DFT results

Compound & Symmetry & Case & Method & Remark & Result \\
\hline
diamond cubic elemental silicon & No. 227 & Re in an interstitial position (Re_i), charge +1, atom: Re with 10 Si at 2.43 to 2.74 Å, part of the defect & PBEsol ΔSCF on r2SCAN geometries & such values missed their lab check, which had only other elements; one k-point can split like atoms by about 0.3 eV; the frozen core may make Re's shifts too large; less sure, as charge may have moved towards the hole & Re 4f core-level binding energy shift relative to substitutional Re on the Si site in charge state -1 1.76 eV \\
gaseous AlF(OH)2 & - & name: fluorodihydroxoaluminium & ωB97M-V without VV10//ωB97X-D3(BJ) & - & electric dipole moment 1.86 D \\
near-interface Ge dangling-bond defect backed by one Ge and two Si at SiO2 on relaxed Si0.5Ge0.5(001) & - & 0.9 Å into the Si0.5Ge0.5 from interface 1, total charge +1, reaction: Ge-H + H on an anion → bare Ge + H2 & HISS + transition-state theory with a kT/h prefactor & one path at one site in one model; the same calculation in HSE06 missed its lab check & log10 k_−1 (k_−1 in s⁻¹, reverse step, ZPE-corrected) at 125 °C 5.0; log10 k_−1 (k_−1 in s⁻¹, reverse step, ZPE-corrected) at 400 °C 8.5 \\
pre-reaction complex for the gas-phase abstraction reaction ReF6 + SiH3 → ReF5 + SiH3F & - & S = 1 & PBE0-D3(BJ)//ωB97X-D3(BJ) & not checked against measurements; strong spin-orbit coupling is left out & enthalpy change from the free reactants at 298 K -7.2 kJ/mol \\
a-InZnO (In:Zn = 1:3) & - & Zn atom (with a share of the trapped electrons; neighbours O at 1.95, 1.98 and 2.10 Å; nearest metal Zn at 2.51 Å; 1.63 Å from the defect) at an O vacancy (charge 0; the missing O was bonded to 2 In and 2 Zn; nearest metals Zn at 1.6 Å, In at 2.0 Å, Zn at 2.2 Å, In at 2.6 Å and Zn at 2.7 Å) & HSE06 ΔSCF on r2SCAN geometries & not checked against measurements; a learned potential made the glass; it may ionize in a larger cell & Zn 2p chemical shift in binding energy, referenced to the average of all Zn sites in the defect-free film -0.26 eV \\
methylated amorphous SiO2 (a model of SiOCH), with 2.8 Si-CH3 and 1.4 OH per nm² & - & reaction O-H* + CoCp2 → O-Co(C5H5)* + CpH (CoCp2 = bis(cyclopentadienyl)cobalt), 1.45 nm² cell, gas at 10 Pa & transition-state theory on r2SCAN+rVV10 & this method missed its lab check on sticking probabilities; a spin crossing wasn't calculated; one patch of a glass that a learned potential made; the slab may have a lower form & activation energy for reaction out of the adsorbed state from the Arrhenius equation at 250 °C 1.15 eV; base-10 logarithm of the Arrhenius A factor for reaction from the adsorbed precursor state in s⁻¹ at 250 °C 13.0; log10 of the forward rate constant from the adsorbed state (s⁻¹) at 250 °C 1.9; log10 of the backward rate constant (s⁻¹) at 250 °C 6.1; decadic logarithm of the reaction probability per incident molecule at 250 °C -9.7 \\
wurtzite gallium mononitride & - & complex formed by As substituting for N and B substituting for Ga (As_N–B_Ga), most stable configuration of each charge state & DFT-r2SCAN & not checked against measurements & relaxation volume in charge state 0 4.6 Å3; dE_f/dε for biaxial strain in the (001) plane, tension positive, q = 0 -93 meV/%; strain derivative of the defect formation energy for uniaxial stress along [100] (tensile strain positive), charge state 0, minimum over defect orientations -50 meV/%; strain derivative of the defect formation energy for uniaxial stress along [100] (tensile strain positive), charge state 0, maximum over defect orientations 6 meV/% \\
isolated system of one neutral aluminum atom and one neutral vanadium atom & - & lowest electronic state found, relative to the separated-atom limit & scalar-relativistic MP2 & not checked against measurements & energy relative to the separated atoms at R = 1.6 Å 5.382 eV; energy relative to the separated atoms at R = 1.8 Å 1.677 eV; energy relative to the separated atoms at R = 2 Å 0.176 eV; energy relative to the separated atoms at R = 2.2 Å -0.509 eV \\
Langmuir–Hinshelwood step cyclo[C(CHC)CCHCHCH](a) + O(a) → cyclo[C(CHC)CCCHCH](a) + OH(a) over Ir(111) & - & - & harmonic transition-state theory on optB88-vdW//rev-vdW-DF2 & the same calculation in rev-vdW-DF2 missed its lab check on barriers & log10 of the forward rate coefficient in s⁻¹ per surface site at 200 °C, for unit coverages of the reactants -0.8; log10 of the forward rate coefficient in s⁻¹ per surface site at 300 °C, for unit coverages of the reactants 1.8; log10 of the forward rate coefficient in s⁻¹ per surface site at 400 °C, for unit coverages of the reactants 3.6; log10 of the site-normalized backward rate constant in s⁻¹ at unit coverages, 300 °C 5.4 \\
amorphous Si3N4 with 4.3 NH2 and 4.3 NH per nm² & - & reaction [C6H5S]* + Mo(CO)6 → [C6H5S]Mo(CO)5* + CO at a full inhibitor layer of benzenethiol (bound by PhSH + NH2* → C6H5S* + NH3; 3.4 per nm²), 1.16 nm² cell, gas at 10 Pa & transition-state theory on rev-vdW-DF2//r2SCAN+rVV10 & not checked against measurements; an unconfirmed saddle; its edge-sharing tetrahedra may be unusually reactive; one patch of a glass that a learned potential made; the slab has a lower form; with estimated vibrations & activation energy for reaction out of the adsorbed state from the Arrhenius equation at 250 °C 2.78 eV; log10 of the forward rate constant from the adsorbed state (s⁻¹) at 250 °C -14.6; log10 of the backward rate constant (s⁻¹) at 250 °C 6.5; decadic logarithm of the reaction probability per incident molecule at 250 °C -28.5 \\
gaseous BO2⁻ & - & anion of: boron dioxide & ωB97M-V//ωB97X-D3(BJ) & - & multiplicity of the electronic ground state 1 \\
native oxide of tungsten, modeled as amorphous WO3 with 4.1 OH per nm² & - & reaction EtOH → OEt* + H* (by O-H scission; EtOH = ethanol), A = 1.46 nm² per cell & optB88-vdW//r2SCAN+rVV10 & r2SCAN+rVV10 missed its lab check on barriers; one patch of a glass that a learned potential made & activation barrier relative to the adsorbed state 1.14 eV; transition-state energy relative to the separated reactants 0.13 eV \\